Computed values

At the r²SCAN+U level, MgCo₃MnO₈ in C2 shows a field gradient Vzz (Mg) of -1.28 ×10²¹ V/m², a field gradient's asymmetry (Mg) of 0.92, a quadrupole coupling size (Mg) of 6.14 MHz, a highest NQR line (Mg) of 1.64 MHz, a field gradient Vzz (Mn) of 1.65 ×10²¹ V/m² and a field gradient's asymmetry (Mn) of 0.39.
At the r²SCAN+rVV10 level, K₂CePuS₄ in P2/m shows an electron mass (along b) of 3.6 m_e.
At the r²SCAN shifted to the HSE06 gap level, RbKGa₃ in I4/mmm shows a theoretical onset above band gap of 0.37 eV, an onset of direct absorption at 10 per μm of 1.37 eV, a direct absorption at 589 nm of 54 per μm and an efficiency of an ideal solar cell 0.5 μm thick by direct absorption of 14.4 %.
At the r²SCAN+U level, BiNiCrO₅ in P1̄ shows an electrons per atom (filled shells, Cr 3d) of 3.9, a band centre from the valence band top (filled shells, Cr 3d) of -4.69 eV, an electrons per atom (filled shells, O 2p) of 4.9 and a band centre from the valence band top (filled shells, O 2p) of -4.12 eV.
According to r²SCAN+rVV10, Nb₃MoSe₈ in Pm has an electrons per atom (filled shells, Nb 4d) of 4.1, an electrons per atom (filled shells, Mo 4d) of 5.2, a band centre from the Fermi level (filled shells, Mo 4d) of -2.70 eV, an electrons per atom (filled shells, Se 4p) of 4.3 and a band centre from the Fermi level (filled shells, Se 4p) of -3.02 eV.
According to r2SCAN meta-GGA, bixbyite-type U₂N₃ has a mean Bader basin volume (U) of 17.8 Å³ and a mean Bader basin volume (N) of 13.8 Å³.
According to r2SCAN meta-GGA, TiPd₄Cu in C2/m has an absorption of a small sphere in water (400 to 700 nm) of 9.2 μm²/μm³ and an absorption of a small sphere in water (700 to 1350 nm) of 3.7 μm²/μm³.
When Sm3CuGeS7 (P63) is measured, the density is 5.382 g/cm³ (hexagonal, calculated from X-ray cell). At the r2SCAN meta-GGA level, Sm3CuGeS7 in P63 shows a shear modulus of 36.5 GPa, a Young's modulus of 93.4 GPa, a Poisson ratio of 0.28, a density of 5.28 g/cm³, a hydrostatic bulk modulus of 70.3 GPa and a universal anisotropy index of 0.35.
At the r2SCAN meta-GGA level, ZrMn3Pt12 in P4/mmm shows a magnetic moment of 0.87 μB per atom.
At the r²SCAN+U+rVV10 level, Rb₄CrBr₆ in P4/mnc shows a nearest neighbours (Cr–Br) of 2.54 Å and a nearest neighbours (Rb–Br) of 3.37 Å.
At the r2SCAN meta-GGA level, CaVNiP₂ in I4̄m2 shows a magnetic moment of 0.21 μB per atom.
According to r2SCAN meta-GGA, La₂Co₃NiSi₄ in P4̄m2 has a resistivity times mean free path along worst axis of 20.5 ×10⁻¹⁶ Ω m².
According to HSE06 hybrid DFT, Pd₄SbAs in Cmc2₁ has a theoretical band gap of 0.00 eV.
According to r2SCAN meta-GGA, La₃MgIn₂ in P4/mmm has a site moments (Mg) of 0.04 μB.
At the r2SCAN meta-GGA level, Ti4GaC2Se in P-6m2 shows a field gradient Vzz (Se) of 6.61 ×10²¹ V/m² and a field gradient's asymmetry (Se) of 0.00.
According to r2SCAN meta-GGA, CaAu₂F₈ in I422 has a bulk modulus of 40 GPa.
At the r²SCAN shifted to the HSE06 gap level, LiLaGeO₄ in Pbcn shows a refractive index at 589 nm (along a) of 1.88, a refractive index at 589 nm (along b) of 1.90 and a refractive index at 589 nm (along c) of 1.89.
According to r2SCAN meta-GGA, Ca5MgZn in P4/mmm has a theoretical band gap of 0.00 eV.
According to r²SCAN+rVV10, Na₃Sc₃CrTe₈ in R3̄m has a field gradient Vzz (Na) of -0.25 ×10²¹ V/m², a field gradient's asymmetry (Na) of 0.19, a quadrupole coupling size (Na) of 0.637 MHz, a highest NQR line (Na) of 0.321 MHz, a field gradient Vzz (Sc) of -0.83 ×10²¹ V/m² and a field gradient's asymmetry (Sc) of 0.74.
According to r2SCAN meta-GGA, SrHfO3 in R-3 has a distance to the next valence band of 0.05 eV.
At the r2SCAN meta-GGA level, NpB₆ in Pm3̄m shows a nearest neighbours (B–B) of 1.63 Å and a nearest neighbours (Np–B) of 3.01 Å.
According to r²SCAN+U, CeAsO₃ in P2₁/m has a magnetic moment of 0.20 μB per atom.
According to r2SCAN meta-GGA, Cu₂Ag₃Au₈ in P2/m has a permittivity at 633 nm (ε1) of -12 and a permittivity at 633 nm (ε2) of 5.7.
According to r2SCAN meta-GGA, C₃H₂K₂O₅ in P2₁/c has a r2SCAN gap without the coupling of 5.32 eV.
At the r2SCAN meta-GGA level, TiFe₆Ga₆ in Immm shows a volume of 13.7 Å³ per atom.
According to r2SCAN meta-GGA, LiCu2Sn in P63/mmc has a field gradient Vzz (Li) of 0.12 ×10²¹ V/m², a field gradient's asymmetry (Li) of 0.00, a quadrupole coupling size (Li) of 0.117 MHz, a highest NQR line (Li) of 0.058 MHz, a field gradient Vzz (Cu) of -1.99 ×10²¹ V/m² and a field gradient's asymmetry (Cu) of 0.00.
At the r²SCAN+rVV10 level, Cs₂Pd₃Se₄ in Fmmm shows a shear modulus of 11.3 GPa, a Young's modulus of 29.5 GPa, a Poisson ratio of 0.31, a density of 5.89 g/cm³, a hydrostatic bulk modulus of 22.9 GPa and a universal anisotropy index of 1.2.
At the r²SCAN+rVV10 level, Rb₃La₂BiSe₆ in C2/m shows an electron effective mass of 0.95 electron masses.
According to r2SCAN meta-GGA, Cu₃MnSe₂S₂ in Cmm2 has a field gradient Vzz (S) of 2.74 ×10²¹ V/m², a field gradient's asymmetry (S) of 0.02, a quadrupole coupling size (S) of 4.60 MHz and a highest NQR line (S) of 2.30 MHz.
At the HSE06 hybrid DFT level, C₁₂H₁₂O₆P₂Pb in C2/c shows a theoretical band gap of 5.36 eV.
At the r2SCAN meta-GGA level, Cs₃Rb₃Zn₂O₅ in Cm shows a mean Bader basin volume (Cs) of 35.1 Å³, a mean Bader basin volume (Rb) of 26.6 Å³, a mean Bader basin volume (Zn) of 16.0 Å³ and a mean Bader basin volume (O) of 18.6 Å³.
At the r²SCAN+rVV10 level, La₄RhPtBr₂ in P2/m shows a colour CIELAB (L*) of 61, a colour CIELAB (a*) of 2, a colour CIELAB (b*) of -3 and a colour CIELAB (C*) of 3.